Calculated properties

With HSE06 on r2SCAN geometries, we obtain for an O atom (bonded to 1 In and 2 Ga; 3.41 Å from the defect) at interstitial H (charge +1; as a hydroxyl; nearest metals Ga at 2.4 Å, In at 2.5 Å, Ga at 2.7 Å, Ga at 2.8 Å and In at 3.2 Å) in amorphous In-Ga-Zn oxide (In:Ga:Zn = 2:2:1) (remark: such values missed their lab check; a learned potential made the glass; the sign means little, as η is near 1) an oxygen-17 quadrupolar coupling C_Q of 4.23 MHz.

With r2SCAN ΔSCF on HSE06 geometries, we obtain for a Si atom (bonded to 4 O at 1.56 to 1.79 Å; 2.8 Å from the defect's centre; 0.4 Å into the amorphous Al2O3 from the interface) at an O vacancy (charge +2; 0.6 Å into the amorphous Al2O3 from the interface) in a stack of amorphous SiO2 capped with amorphous Al2O3 (remark: atoms' shifts narrowly missed their lab check; one small model of the interface; the frozen core made Si's shifts 12% too large in test molecules) a defect-induced shift in the Si 2p binding energy of the same atom of 2.16 eV.

Calculations on the gas-phase reaction Rh(EtCp)(chd) → Rh(EtCp) + chd (chd: 1,3-cyclohexadiene) with a collision-limit estimate on r2SCAN-D4//PBE0-D3(BJ) with Lindemann falloff (remark: not checked against measurements; the products need a change of spin) yield a log10 of an upper bound on the rate constant in s⁻¹ at 300 °C, in 100 Pa of N2 of -10.8.

With scalar-relativistic CCSD(T), we obtain for a pair of neutral Ni and I atoms in vacuum (lowest electronic state found, relative to the separated-atom limit) (remark: not checked against measurements) an interaction potential at an internuclear distance of 1.4 Å of 23.48 eV, an interaction potential at an internuclear distance of 1.5 Å of 13.97 eV, an interaction potential at an internuclear distance of 1.6 Å of 7.754 eV, an interaction potential at an internuclear distance of 1.8 Å of 1.018 eV, an interaction potential at an internuclear distance of 2 Å of -1.814 eV and an interaction potential at an internuclear distance of 2.2 Å of -2.775 eV.

With r2SCAN+rVV10, we obtain for initially unpassivated aluminum (110) surface with hydrogen adsorbed to an areal density of 2.2 atoms/nm² (A = 0.90 nm² per surface cell) (remark: from a provisional projection) an initial-state average ICOHP of the back bonds to Al left unbroken, for surface Al that gains 1 added H neighbours of -2.21 eV and an avg. ICOHP (Al–Al back bonds, intact), after modification, surface Al bound to 1 added H of -1.94 eV.

With r2SCAN+rVV10//rev-vdW-DF2, we obtain for the elementary step CF3C(O)CHC(CF)O* + * → CC(O)CHC(CF3)O* + F* on Ru(0001) (remark: not checked against measurements) a ΔrE for separately adsorbed species of -0.93 eV.

Calculations on rearranged ZrH4⁺ → ZrH3⁺ + H (gas phase) with ωB97M-V//ωB97X-D3(BJ) (remark: not checked against measurements) yield a reaction energy for dissociation at 0 K of 2.24 eV.

With PBEsol + Boltzmann transport with a constant relaxation time, we obtain for the rhenium phosphide Re2P (space group Pnma, #62) (after r2SCAN structural relaxation, unit cell with b < a < c) (remark: the same calculation in r2SCAN missed its lab check on Hall coefficients for a constant mean free path) an ordinary Hall coefficient R0 at 295 K in a weak field parallel to a (negative for electron-like carriers) of -2.29 ×10⁻¹⁰ m³/C, an ordinary RH at 295 K (H ∥ b, low-field limit, negative if electron-like) of -2.81 ×10⁻¹⁰ m³/C, a RH (ordinary, B → 0, B ∥ c, T = 295 K, negative if electron-like) of 0.515 ×10⁻¹⁰ m³/C and a directionally averaged low-field Hall coefficient R0 at T = 295 K of -1.53 ×10⁻¹⁰ m³/C.

Calculations on TiCp(NMe2)3 adsorbed on α-cristobalite SiO2(101) with 4.9 single silanols per nm² (adsorbed without dissociation, 0.61/nm²) with rev-vdW-DF2//r2SCAN+rVV10 (remark: the same calculation in r2SCAN+rVV10 missed its lab check) yield an adsorption energy, defined as E(adsorbate/surface) − E(surface) − E(free adsorbate) of -0.91 eV.

With binary-encounter-Bethe (BEB) theory on Hartree-Fock orbitals with an ωB97M-V threshold, we obtain for gaseous AlMe2(dmae) (name: (2-dimethylaminoethoxo)dimethylaluminium) (remark: not checked against measurements) a total ionisation cross section σ_ion for 10 eV electrons of 0.250 Å², a total ionisation cross section σ_ion for 12 eV electrons of 0.760 Å², a total ionisation cross section σ_ion for 15 eV electrons of 2.48 Å², a total ionisation cross section σ_ion for 20 eV electrons of 7.12 Å², a total ionisation cross section σ_ion for 30 eV electrons of 14.4 Å² and a total ionisation cross section σ_ion for 50 eV electrons of 20.7 Å².

With ωB97M-V/SMD//B3LYP-D4, we obtain for Si–O bond scission by H3PO4(aq) at SiF2-O in the SiF2O(SiH2O)2 ring model of strained SiO2 (3 additional explicit water molecules, 1 M etchant, associative mechanism) (remark: this method missed its lab check) a gas-phase electronic energy component of the Gibbs free energy of activation at 25 °C of -96.8 kJ/mol, an implicit-solvent correction to the activation free energy at 25 °C of 78.7 kJ/mol, a ΔZPE term of the free-energy barrier ΔG‡ at 25 °C of 6.8 kJ/mol, a thermal enthalpy contribution to the Gibbs free energy of activation at 25 °C of -2.1 kJ/mol and a ΔG‡ − ΔH‡ at 25 °C (entropic term, −TΔS‡) of 61.2 kJ/mol.

With ωB97M-V/SMD//B3LYP-D4, we obtain for the aqueous cleavage of the Si-C bond of Si(OH)3-C2H5 (a cluster model of a low-k film, as made or after a plasma) by water (3 further explicit waters, in pure water, dissociative path) (remark: this method missed its lab check) a ΔE_elec of the reactant complex vs. separated reactants of -40.6 kJ/mol, an electronic energy of the first transition state relative to the separated reactants (Si-C breaks and 3 H transfers) of 157.5 kJ/mol, an electronic energy of the intermediate relative to the separated reactants (with the bond broken and nothing in its place) of 77.2 kJ/mol and an electronic energy of the product complex relative to the isolated reactants of -127.3 kJ/mol.